Q: What does ωB97M-V with measured sublimation enthalpies give for the reaction MoF6(g) + 2 NH3(g) → Mo(s) + N2(g) + 6 HF(g) (remark: this method missed its lab check)?
A: The reaction enthalpy at 298 K is 0.56 eV.

Task: estimate the ωB97M-V with measured sublimation enthalpies result for the reaction Ru(cymene)(tmm)(g) + 28 H2O(g) → Ru(s) + 14 CO2(g) + 38 H2(g) (cymene: p-cymene, tmm: trimethylenemethane) (remark: this method missed its lab check).
Answer: reaction enthalpy at 298 K 11.80 eV

Q: What does ωB97M(2) with measured sublimation enthalpies give for the reaction Rh(acac)(cod)(g) + 11 NH3(g) → Rh(s) + 11 HCN(g) + 2 CO(g) + 41/2 H2(g) (acac: acetylacetonate, cod: 1,5-cyclooctadiene) (remark: the same calculation in ωB97M-V missed its lab check)?
A: The reaction enthalpy at 298 K is 21.62 eV.

Task: estimate the ωB97M-V with measured sublimation enthalpies and rev-vdW-DF2's formation energy of the solid result for the formation of solid MoSi$_2$ from MoO$_2$Br$_2$(g) and 3 SiH$_4$(g) with release of SiBr$_2$(g), 4 H$_2$(g) and 2 H$_2$O(g) (remark: this method missed its lab check).
Answer: reaction enthalpy at 298 K -2.94 eV